Simulation summary

tetragonal Co12 Y1 (I4/mmm) was studied in DFT-r2SCAN, where its electric field gradient V_zz at Y equals -0.69 ×10²¹ V/m² and its η of the EFG at Y equals 0.00.